InAl2GaN3Sb (P1, No. 1) by SevenNet-l3i5 (machine-learned potential) => lowest optical phonon at the zone centre (negative if imaginary) 46.91 cm⁻¹
SnSi3C2Ge2 (Cm) by PET-MAD-S 1.6 (machine-learned potential) (remark: doubtful: it relaxed to a cell whose proportions differ from the given one's by over 8%) => lowest optical phonon at the zone centre (negative if imaginary) 79.35 cm⁻¹